First-principles data

| Crystal | Symmetry | Case | Theory | Remark | Vacuum work function [eV] |
|---|---|---|---|---|---|
| MnAu3 (100) | I4/mmm | 6.0 Å film | hybrid DFT (HSE06) | - | 4.67 |
| MgPtAs (110) | F-43m | 12.8 Å film | hybrid DFT (HSE06) | - | 4.25 |
| Hf5Te4 (101) | I4/m | 7.0 Å film | DFT (r2SCAN) | - | 3.84 |
| SrPt2Ge (10-10) | P6_3/mmc | 11.3 Å film | DFT (PBEsol) | - | 3.95 |
| Pt6Ni5P (001) | Immm | 17.2 Å film | r2SCAN+rVV10 | - | 5.30 |
| Mg2Sc2Zr (101) | I4/mmm | 9.5 Å film | DFT (PBEsol) | - | 3.39 |
| SrAu5Ga | I-4m2 | (100) surface, 3.6 Å film | DFT (r2SCAN) | - | 4.97 |
| Y3Rh2PdIn3 | P-62m | (10-10) surface, 6.5 Å film | WC | - | 2.85 |
| HfNbIn (110) | I4mm | 12.5 Å film | DFT (PBEsol) | - | 4.52 |
| Ti2WRh | - | thin film exposing the (110) face, about 9 Å thick, with Cr for the outermost Ti | DFT (PBEsol) | - | 4.79 |
| ScPd2In2 (10-10) | P-3m1 | 11.8 Å film | DFT (PBEsol) | - | 4.52 |
| TiNbSb (001) | P4/nmm | 17.6 Å film | r2SCAN+SOC | - | 3.78 |
| Nb5Mn | P4/mmm | (110) surface, 9.0 Å film | hybrid DFT (HSE06) | - | 4.53 |
| BaZn (10-10) | P6_3/mmc | 12.0 Å film | AM05 | - | 1.05 |
| Pt4S2Se3Te3 | - | bromine replacing tellurium (BrTe) (site 1 of 3) in a sheet, 1 in 6 | SCAN+rVV10 | doubtful | 4.18 |
| Sc5AsSe4 (100) | Immm | 5.7 Å film | DFT (r2SCAN) | - | 3.12 |